CuAu-ordered Ga0.5Al0.5As in P-4m2, Er_Al, ordered structure, atoms exchanged with the bulk elements | rev-vdW-DF2 with HSE06 band edges (remark: the guest's 4f shell is frozen; not checked against measurements) | formation energy with Fermi level in mid gap 0.25 eV | most stable charge with Fermi level in mid gap 0.00 e
amorphous In-Ga-Zn oxide (In:Ga:Zn = 2:2:1), Zn atom (bonded to 4 O; 2.32 Å from the defect) at interstitial H (charge +1; as a hydroxyl; nearest metals Zn at 2.3 Å, In at 2.5 Å, Zn at 2.6 Å, In at 2.6 Å and In at 2.8 Å) | HSE06 on r2SCAN geometries (remark: such values missed their lab check; a learned potential made the glass) | quadrupole coupling C_Q of ⁶⁷Zn 17.1 MHz
RP Ca3Ti2O7, (001) film at 0% biaxial strain, space group Cmc21, the ideal Ruddlesden-Popper cell's axes a ≤ b | LDA (remark: the same calculation in PBEsol on the r2SCAN+rVV10 structure missed its lab check) | optical permittivity along a 5.55 | optical permittivity along b 5.55 | optical permittivity along c 5.27
Heusler Pd2HfAl in Fm-3m, r2SCAN structure | r2SCAN with spin–orbit coupling (remark: the lattice has imaginary phonons at 295 K in one or more functionals) | ballistic conductance per area (across the (001) plane) 0.571 ×10¹⁵ S/m² | ballistic conductance per area (across the (110) plane) 0.648 ×10¹⁵ S/m² | ballistic conductance per area (across the (111) plane) 0.697 ×10¹⁵ S/m²